HfTaNiP [P21/m, monoclinic] by r2SCAN → bare plasma frequency ωpl 3.86 eV, root mean square (RMS) electron velocity on the Fermi surface 3.64 ×10⁵ m/s, ρλ 13.0 ×10⁻¹⁶ Ω m², smallest principal plasma frequency 2.65 eV, largest principal value of ωp 5.28 eV, ρλ product along the best axis 7.01 ×10⁻¹⁶ Ω m²
DyIr2Si2 [P4/nmm, tetragonal] by r2SCAN → bare plasma frequency ωpl 4.18 eV, root mean square (RMS) electron velocity on the Fermi surface 5.15 ×10⁵ m/s, ρλ 15.5 ×10⁻¹⁶ Ω m², smallest principal plasma frequency 2.33 eV, largest principal value of ωp 4.85 eV, ρλ product along the best axis 11.8 ×10⁻¹⁶ Ω m²
CoPd3 [I4/mmm, tetragonal] by r2SCAN → bare plasma frequency ωpl 5.42 eV, root mean square (RMS) electron velocity on the Fermi surface 3.98 ×10⁵ m/s, ρλ 9.00 ×10⁻¹⁶ Ω m², smallest principal plasma frequency 4.66 eV, largest principal value of ωp 5.76 eV, ρλ product along the best axis 8.05 ×10⁻¹⁶ Ω m²
YPd6Cu [P4/mmm, tetragonal] by r2SCAN → bare plasma frequency ωpl 4.04 eV, root mean square (RMS) electron velocity on the Fermi surface 3.28 ×10⁵ m/s, ρλ 12.4 ×10⁻¹⁶ Ω m², smallest principal plasma frequency 3.61 eV, largest principal value of ωp 4.24 eV, ρλ product along the best axis 11.9 ×10⁻¹⁶ Ω m²
Mn2CoRh [Imm2] by r2SCAN → bare plasma frequency ωpl 3.15 eV, root mean square (RMS) electron velocity on the Fermi surface 3.03 ×10⁵ m/s, ρλ 15.9 ×10⁻¹⁶ Ω m², smallest principal plasma frequency 2.02 eV, largest principal value of ωp 3.84 eV, ρλ product along the best axis 11.9 ×10⁻¹⁶ Ω m²
Fe6Ge2P [P-62m] by r2SCAN → bare plasma frequency ωpl 3.58 eV, root mean square (RMS) electron velocity on the Fermi surface 3.44 ×10⁵ m/s, ρλ 15.7 ×10⁻¹⁶ Ω m², smallest principal plasma frequency 3.43 eV, largest principal value of ωp 3.86 eV, ρλ product along the best axis 12.7 ×10⁻¹⁶ Ω m²
Ir4SnSi3 [Pm, monoclinic] by r2SCAN → bare plasma frequency ωpl 4.37 eV, root mean square (RMS) electron velocity on the Fermi surface 4.85 ×10⁵ m/s, ρλ 13.8 ×10⁻¹⁶ Ω m², smallest principal plasma frequency 2.38 eV, largest principal value of ωp 6.29 eV, ρλ product along the best axis 7.51 ×10⁻¹⁶ Ω m²
Ba3Pd2Zn3 [Cmcm] by r2SCAN → bare plasma frequency ωpl 2.49 eV, root mean square (RMS) electron velocity on the Fermi surface 3.48 ×10⁵ m/s, ρλ 30.1 ×10⁻¹⁶ Ω m², smallest principal plasma frequency 1.81 eV, largest principal value of ωp 3.01 eV, ρλ product along the best axis 21.8 ×10⁻¹⁶ Ω m²
CaMg2Ir [Pnma, orthorhombic] by r2SCAN → bare plasma frequency ωpl 3.26 eV, root mean square (RMS) electron velocity on the Fermi surface 4.62 ×10⁵ m/s, ρλ 22.6 ×10⁻¹⁶ Ω m², smallest principal plasma frequency 3.01 eV, largest principal value of ωp 3.69 eV, ρλ product along the best axis 18.9 ×10⁻¹⁶ Ω m²
YV2B6 [P6/mmm, hexagonal] by r2SCAN → bare plasma frequency ωpl 3.48 eV, root mean square (RMS) electron velocity on the Fermi surface 3.91 ×10⁵ m/s, ρλ 16.9 ×10⁻¹⁶ Ω m², smallest principal plasma frequency 3.34 eV, largest principal value of ωp 3.75 eV, ρλ product along the best axis 14.4 ×10⁻¹⁶ Ω m²
La5Au4In [P4/mmm, tetragonal] by r2SCAN → bare plasma frequency ωpl 4.21 eV, root mean square (RMS) electron velocity on the Fermi surface 5.26 ×10⁵ m/s, ρλ 15.9 ×10⁻¹⁶ Ω m², smallest principal plasma frequency 4.04 eV, largest principal value of ωp 4.29 eV, ρλ product along the best axis 15.3 ×10⁻¹⁶ Ω m²
RaAgO2 [P4/mmm, tetragonal] by r2SCAN → bare plasma frequency ωpl 4.11 eV, root mean square (RMS) electron velocity on the Fermi surface 8.71 ×10⁵ m/s, ρλ 25.4 ×10⁻¹⁶ Ω m², smallest principal plasma frequency 0.29 eV, largest principal value of ωp 5.03 eV, ρλ product along the best axis 16.9 ×10⁻¹⁶ Ω m²
CaRhIrGa2 [P4/nmm, tetragonal] by r2SCAN → bare plasma frequency ωpl 3.86 eV, root mean square (RMS) electron velocity on the Fermi surface 5.55 ×10⁵ m/s, ρλ 19.2 ×10⁻¹⁶ Ω m², smallest principal plasma frequency 2.81 eV, largest principal value of ωp 4.29 eV, ρλ product along the best axis 15.7 ×10⁻¹⁶ Ω m²
Zr3Ir2PdAl3 [P-62m, hexagonal] by r2SCAN → bare plasma frequency ωpl 3.64 eV, root mean square (RMS) electron velocity on the Fermi surface 4.65 ×10⁵ m/s, ρλ 19.0 ×10⁻¹⁶ Ω m², smallest principal plasma frequency 1.76 eV, largest principal value of ωp 5.79 eV, ρλ product along the best axis 8.04 ×10⁻¹⁶ Ω m²
Cu3Au8Al2 [Cmmm, orthorhombic] by r2SCAN → bare plasma frequency ωpl 7.14 eV, root mean square (RMS) electron velocity on the Fermi surface 10.2 ×10⁵ m/s, ρλ 10.2 ×10⁻¹⁶ Ω m², smallest principal plasma frequency 6.72 eV, largest principal value of ωp 7.39 eV, ρλ product along the best axis 9.58 ×10⁻¹⁶ Ω m²
YGa2Bi [P4/mmm, tetragonal] by r2SCAN → bare plasma frequency ωpl 5.53 eV, root mean square (RMS) electron velocity on the Fermi surface 9.47 ×10⁵ m/s, ρλ 15.9 ×10⁻¹⁶ Ω m², smallest principal plasma frequency 5.51 eV, largest principal value of ωp 5.55 eV, ρλ product along the best axis 15.6 ×10⁻¹⁶ Ω m²